DFT results

With HSE06 ΔSCF on r²SCAN+rVV10 geometries, we obtain for a surface Ga atom (bonded to 3 O, and to Cl of the adsorbate; 0.2 Å below the adsorbate-free surface's top heavy atom; one of 2 alike) beside reacted AlCl3 (split into AlCl2 (on Ga and O) and Cl (on Ga)) on clean (010) surface of β-Ga2O3 (areal coverage of 0.73 per square nanometer) (remark: its lab check passed, but had no case like this; the surface is metastable, as it has a lower form; its calibration, in a metal, may not carry over; other products may be lower) a core-level Ga 2p3/2 binding energy (from the vacuum level of the adsorbate-free surface, calibrated to one measured line) of 1123.33 eV.
Calculations on a Ga atom (with a share of the trapped electrons; neighbours O at 1.88, 1.99, 2.03 and 2.08 Å; nearest metal In at 2.74 Å; 1.72 Å from the defect) at an O vacancy (charge 0; the missing O was bonded to 1 In and 2 Ga; nearest metals In at 1.6 Å, Ga at 1.7 Å, Ga at 2.4 Å, Ga at 3.2 Å and Ga at 3.7 Å) in amorphous oxide of In and Ga in the atomic ratio 1:2 with r2SCAN (remark: not checked against measurements; a learned potential made the glass; with the core hole its sign may differ) yield an initial-state Ga 1s binding-energy shift (relative to its element's mean in the defect-free film) of 0.34 eV and an initial-state Ga 1s binding-energy shift (relative to the same atom without the defect) of 0.12 eV.
With r²SCAN-D4//ωB97X-D3(BJ), we obtain for the gas-phase dissociative ionization e⁻ + CoCp(CO)(py) → CoCp(py) + CO⁺ + 2 e⁻ (py: pyridine) (remark: not checked against measurements; the double hybrid and the other functionals disagree; a ground state's spin is unsure) a thermochemical threshold energy at 0 K of 15.28 eV.
Calculations on Cr on the Ge site in argutite (GeO2) (charge +1, spin 1/2, about D2h symmetry, nucleus: O with 1 Cr at 1.84 Å and 2 Ge at 1.90 to 1.96 Å, 1.84 Å from the atom with the most spin, mean of 4 alike) with HSE06 yield a net p spin on the atom (in its PAW sphere) of -0.063 electrons.
With PBE0-D3(BJ)/SMD//B3LYP-D4, we obtain for Si–Si scission by aqueous NH4⁺/HF2⁻ in SiH2(OH)-SiH3 (Si cluster model) (microsolvated by 3 additional H2O, c(preassociated etchant) = 1 mol/L, associative path) (remark: this method missed its lab check; the change with temperature is unreliable; rough, as its top isn't a saddle) a log10 of the Eyring rate per bond in s⁻¹ (80 °C, 1 mol/L of preassociated etchant) of -0.1.
Calculations on O interstitial near the amorphous HfO2/amorphous InGaZn4O7 interface (0.5 Å into the amorphous InGaZn4O7 from interface 1, bonded to 1 Ga + 1 In + 2 Zn at charge 0, bonded to 1 Ga + 1 In + 2 Zn at charge -2) with r2SCAN (remark: one site in one model; includes a wider rearrangement of the stack; the defect moves or rebonds away from this site; the same calculation in HSE06 missed its lab check) yield an effective correlation energy U (charge -1) of -0.11 eV.
Calculations on the band of the symmetric N-C stretch of CH3 bonded to N (4 modes per cell) at the reacting site after the step Hf(NMe2)4 → Hf(NMe2)3* + NMe2* on adsorbate-free Al(111) (simulation cell of 1.1 nm²) with rev-vdW-DF2 (remark: not checked against measurements; the product may have lower forms) yield an infrared intensity (per cell, field normal to the surface) of 57 km/mol.
Calculations on Zn0.67Mg0.33O, layered hexagonal, buckling suppressed by constraint, Al dopant on 4.17% and compensating V_cation on 2.08% of cation sites (0 GPa, Zn29Mg16Al2O48 quasirandom supercell, single configuration) with PBEsol (remark: not checked against measurements) yield an energy relative to the wurtzite phase of 38.1 meV per formula unit.
With B3LYP-D4/C-PCM, we obtain for the transition state in the aqueous oxidation of the Si-Ge bond of SiH(GeH3)2-GeH3 (a cluster model of SiGe) by peracetic acid with HF (3 further explicit waters, etchant at 1 mol/L, its parts already together, one-step oxidation; at this point: Si-O forms, Ge-O forms, Si-Ge breaks, O-O breaks and 2 H transfers) a Si-Ge distance (bond to the leaving group) of 2.481 Å, a magnitude of the imaginary frequency of 537 cm-1, a Si-O distance (forming bond) of 1.847 Å and an angle between the forming bond and the bond to the leaving group of 76 degrees.
With optB86b-vdW on r²SCAN geometries, we obtain for Sb impurity in TiN (Fm-3m, No. 225) (element-rich limits at μi = μi(pure element) or where a vacancy formation energy reaches zero, other compounds neglected) (remark: not checked against measurements) an equilibrium activation energy of diffusion as an interstitial, from its most stable site (Ti-rich) of 9.56 eV and an equilibrium activation energy of diffusion as an interstitial, from its most stable site (N-rich) of 12.07 eV.
Calculations on wurtzite-structure GaN containing 4.17 at.% magnesium and 4.17 at.% tin relative to total cations (zero stress, single Ga44Mg2Sn2N48 SQS, lowest-energy unconstrained switching path found, 48 f.u. reversed) with HSE06 on r²SCAN+rVV10 geometries (remark: not checked against measurements) yield a switching barrier of 104.3 meV per formula unit.
Calculations on the bimolecular gas-phase insertion step SiF2 + Ti(CH3)Cl3 → Ti(SiF2CH3)Cl3 with PBE0-D3(BJ)//ωB97X-D3(BJ) (remark: the same calculation in ωB97M-V missed its lab check on transition metals' reaction enthalpies) yield a reaction enthalpy at 298 K of -146.6 kJ/mol.
With PBEsol ΔSCF on r²SCAN+rVV10 geometries, we obtain for a Cl atom (bonded to 2 Hf of the surface; Cl-surface Hf 2.51 to 2.79 Å) of reacted Si2Cl6 (split into Cl4Si2 (on O) and 2 × Cl (on Hf)) on bare monoclinic HfO2(001) (coverage 0.95 per nm²) (remark: not checked against measurements; the surface is metastable, as it has a lower form; other products may be lower) a core-level Cl 2p3/2 binding-energy shift (relative to Cl bonded to Si in gaseous Si2Cl6) of -1.55 eV.
Calculations on gaseous AsH(NEtMe)2⁺ (doublet, cation of: bis(ethylmethylamino)arsine) with ωB97X-D3(BJ) yield a lowest Hirshfeld spin population on one ethylmethylamido ligand of 0.01 and a highest Hirshfeld spin population on one ethylmethylamido ligand of 0.87.
Calculations on the reaction O-H* + WF6 → O-WF5* + HF (first ligand exchange) on chlorinated α-Al2O3(0001) with 5.1 terminal Cl and 5.1 bridging OH per nm² (simulation cell of area 1.37 nm²) with r²SCAN+rVV10 (remark: includes a rearrangement of the surface) yield a zero-point correction to the adsorption energy before reaction of 0.05 eV.
Calculations on wurtzite AlN with Y on 8.33% of the cation sites ((0001) film at +1% biaxial strain, one quasi-random Al44Y4N48 cell, uniform polarization reversal through the layered hexagonal structure) with HSE06 on r²SCAN+rVV10 geometries yield a calculated band gap (at the transition state) of 3.82 eV.